First-principles data

r2SCAN with HSE06 band edges predicts that the silicon(110)/titanium monoboride interface (remark: this method failed its lab check) has an electron barrier of 0.41 eV and a hole barrier of 0.71 eV.